Calculated properties

At the r2SCAN meta-GGA level, an interstitial F atom in ZrSiO4 (I41/amd) (remark: this charge state isn't settled) shows a dNN(F–Si) at q = +2 of 1.64 angstrom.